[transition-state theory on optB88-vdW//r2SCAN+rVV10] methylated amorphous SiO2 with 2.8 × 10¹⁴ Si-CH3/cm² and 1.4 × 10¹⁴ OH/cm² (SiOCH model), reaction Ru(tmm)(CO)3 → Ru(tmm)(CO)2* + CO (Ru(tmm)(CO)3 = tricarbonyl(trimethylenemethane)ruthenium) at a full inhibitor layer of tris(dimethylamino)(methyl)silane (bound by SiMe(NMe2)3 + H* → SiC5H15N2* + C2H7N; 0.7 per nm²), 1.45 nm² surface unit cell, gas-phase pressure of 10 Pa (remark: not checked against measurements; one patch of a glass that a learned potential made; the slab may have a lower form; with estimated vibrations): log10 of the site-normalized net reaction rate in s⁻¹ at 150 °C, with competing channels neglected = -14.7, log10 of the site-normalized net reaction rate in s⁻¹ at 250 °C, with competing channels neglected = -12.0, log10 of the site-normalized net reaction rate in s⁻¹ at 350 °C, with competing channels neglected = -10.2
[transition-state theory on r2SCAN+rVV10] bare TiN(100) slab, reaction Si(nPr)(OMe)3 → Si(nPr)(OMe)2* + OMe* (Si(nPr)(OMe)3 = trimethoxy(propyl)silane), 1.16 nm² surface unit cell, gas-phase pressure of 10 Pa (remark: this method missed its lab check on sticking probabilities; crowded by its periodic images; the product can fall back, so it assumes a further step that takes 1 s): log10 of the site-normalized net reaction rate in s⁻¹ at 150 °C, with competing channels neglected = -2.0, log10 of the site-normalized net reaction rate in s⁻¹ at 250 °C, with competing channels neglected = -1.2, log10 of the site-normalized net reaction rate in s⁻¹ at 350 °C, with competing channels neglected = -1.2, log10 of the site-normalized net reaction rate in s⁻¹ at 450 °C, with competing channels neglected = -3.1
[transition-state theory on optB88-vdW//r2SCAN+rVV10] bare Cu(111), reaction Ru(EtCp)2 → Ru(EtCp)* + EtCp* (Ru(EtCp)2 = bis(ethylcyclopentadienyl)ruthenium) at a full inhibitor layer of acetic acid (bound by AcOH → C2H3O2* + ½ H2; 6.7 per nm²), less one molecule per cell,, 1.48 nm² cell, gas at 10 Pa (remark: not checked against measurements; a product has no bond to the surface, and might desorb; an unconfirmed saddle; the inhibitors move aside, over an unknown barrier; the product can fall back, so it assumes a further step that takes 1 s; with estimated vibrations): log10 of the site-normalized net reaction rate in s⁻¹ at 150 °C, with competing channels neglected = -31.7, log10 of the site-normalized net reaction rate in s⁻¹ at 250 °C, with competing channels neglected = -27.0, log10 of the site-normalized net reaction rate in s⁻¹ at 350 °C, with competing channels neglected = -24.7
[transition-state theory on HSE06-D3(BJ)//r2SCAN+rVV10] amorphous Si3N4 with 4.3 NH2 and 4.3 NH per nm², reaction [C6H5S]* + MoCl5 → Cl* + [C6H5S]MoCl4 at a full inhibitor layer of benzenethiol (bound by PhSH + NH2* → C6H5S* + NH3; 3.4 per nm²), less one molecule per cell,, 1.16 nm² cell, gas at 10 Pa (remark: not checked against measurements; from a constrained structure, not a true saddle; its edge-sharing tetrahedra may be unusually reactive; its electronic state is in doubt; one patch of a glass that a learned potential made; the slab has a lower form; with estimated vibrations): log10 of the site-normalized net reaction rate in s⁻¹ at 250 °C, with competing channels neglected = -10.1, log10 of the site-normalized net reaction rate in s⁻¹ at 400 °C, with competing channels neglected = -8.3, log10 of the site-normalized net reaction rate in s⁻¹ at 550 °C, with competing channels neglected = -7.1
[transition-state theory on r2SCAN+rVV10] Ru (0001), bare, reaction HfCl4 → HfCl3* + Cl* at a full inhibitor layer of trimethylamine (bound by NMe3 → C3H8N* + ½ H2; 3.2 per nm²), less one molecule per cell,, 1.57 nm² surface unit cell, gas-phase pressure of 10 Pa (remark: not checked against measurements; the product can fall back, so it assumes a further step that takes 1 s; with estimated vibrations): log10 of the site-normalized net reaction rate in s⁻¹ at 150 °C, with competing channels neglected = -1.4, log10 of the site-normalized net reaction rate in s⁻¹ at 250 °C, with competing channels neglected = -1.1, log10 of the site-normalized net reaction rate in s⁻¹ at 350 °C, with competing channels neglected = -0.8
[transition-state theory on r2SCAN+rVV10] W (110), bare, reaction Hf(NEtMe)4 → C12H31HfN4* + H* (by C-H scission; Hf(NEtMe)4 = tetrakis(ethylmethylamido)hafnium) at a full inhibitor layer of trimethoxy(propyl)silane (bound by Si(nPr)(OMe)3 → SiC5H13O2* + CH2O* + ½ H2; 2.0 per nm²), 1.48 nm² surface unit cell, gas-phase pressure of 10 Pa (remark: not checked against measurements; a product has no bond to the surface, and might desorb; an unconfirmed saddle; assumes that the H is carried off; the inhibitors move aside, over an unknown barrier; with estimated vibrations): log10 of the site-normalized net reaction rate in s⁻¹ at 150 °C, with competing channels neglected = -13.1, log10 of the site-normalized net reaction rate in s⁻¹ at 250 °C, with competing channels neglected = -12.0, log10 of the site-normalized net reaction rate in s⁻¹ at 350 °C, with competing channels neglected = -11.2
[transition-state theory on r2SCAN+rVV10] amorphous HfO2 film surface with an areal OH density of 6.7/nm², reaction [C6H6N]* + Ru(tmm)(CO)3 → [C6H6N]Ru(tmm)(CO)2* + CO (Ru(tmm)(CO)3 = tricarbonyl(trimethylenemethane)ruthenium) at a full inhibitor layer of aniline (bound by aniline + OH* → C6H6N* + H2O; 4.2 per nm²), 1.19 nm² surface unit cell, gas-phase pressure of 10 Pa (remark: not checked against measurements; from a constrained structure, not a true saddle; one patch of a glass that a learned potential made; the final products' energy is unknown; with estimated vibrations): log10 of the site-normalized net reaction rate in s⁻¹ at 150 °C, with competing channels neglected = -46.8, log10 of the site-normalized net reaction rate in s⁻¹ at 250 °C, with competing channels neglected = -38.0, log10 of the site-normalized net reaction rate in s⁻¹ at 350 °C, with competing channels neglected = -31.9
[transition-state theory on r2SCAN+rVV10] amorphous Al2O3 with 7.2 OH per nm², reaction OH* + tBuCOOH → O2CtBu* + H2O (tBuCOOH = pivalic acid), 1.11 nm² cell, gas at 10 Pa (remark: this method missed its lab check on sticking probabilities; includes a surface proton's move; one patch of a glass that a learned potential made; other bonds change too; the slab has a lower form; with estimated vibrations): log10 of the site-normalized net reaction rate in s⁻¹ at 150 °C, with competing channels neglected = 1.1, log10 of the site-normalized net reaction rate in s⁻¹ at 250 °C, with competing channels neglected = 3.8, log10 of the site-normalized net reaction rate in s⁻¹ at 350 °C, with competing channels neglected = 4.0, log10 of the site-normalized net reaction rate in s⁻¹ at 450 °C, with competing channels neglected = 3.8